compound & space group & case & theory & remark & top zone-centre optical mode [cm-1] \\
\hline
Al4SbAs3 & P-43m, No. 215 & (001) biaxial strain, ε_∥ = +1.5%, ε_⊥ = 0 & GFN1-xTB (tight binding) & without LO-TO splitting & 350 \\